Within DFT-PBE, Pb3HfTi2O9 in P4/mmm, No. 123 is found to have a mean electron effective mass of 0.70 m_e. A sheet of In2SbI was studied in DFT-PBEsol, where its mean electron effective mass equals 0.09 m_e. ScGaN2 in P3m1, No. 156 (under biaxial strain of +4.5% in the (11-20) plane) was studied in WC, where its mean electron effective mass equals 0.20 m_e. K4OI2 in I4/mmm (-1% biaxial strain in the (100) plane) was studied in DFT-PBE (remark: doubtful: the differences between the cells may be largely numerical noise or rounding), where its mean electron effective mass equals 0.34 m_e. Cs2PtBr6 in Fm-3m, No. 225 was studied in DFT-PBE, where its mean electron effective mass equals 0.70 m_e. CSi2O6 in C2, No. 5 was studied in AM05, where its mean electron effective mass equals 0.62 m_e. Within RPBE, AuReO4 in I41/a, No. 88 (remark: doubtful) is found to have a mean electron effective mass of 0.79 m_e. SrPbF4 in P4/nmm, No. 129 (keeping the BaPbF4 lattice) was studied in optB88-vdW, where its mean electron effective mass equals 0.66 m_e. Within DFT-PBE, LaScO3 in P3m1 is found to have a mean electron effective mass of 0.98 m_e. Mg2TiO4 in Fd-3m, No. 227 (keeping the Mg2SiO4 lattice) was studied in DFT-PBE, where its mean electron effective mass equals 2.15 m_e. ScIn2BN4 in C2/m was studied in DFT-PBEsol, where its mean electron effective mass equals 0.13 m_e. Within DFT (LDA), SnZn3O4 in Cm, No. 8 is found to have a mean electron effective mass of 0.63 m_e. Within PW91, Sn3PtS7Se in R3m, No. 160 (uniaxial [0001] strain of +1%, laterally clamped) (remark: doubtful) is found to have a mean electron effective mass of 0.53 m_e. Within LAK, Pb2ZrGeO6 in I4mm, No. 107 (Amm2 configuration, 100% heteroatomic pairs) is found to have a mean electron effective mass of 0.31 m_e. K3NaTe2O6 in P-3, No. 147 (under biaxial strain of -2.4% in the (0001) plane) was studied in DFT-PBEsol, where its mean electron effective mass equals 1.15 m_e. Within DFT-PBE, norsethite BaMgC2O6 in R-3c, No. 167 (under 12 GPa pressure) is found to have a mean electron effective mass of 1.01 m_e.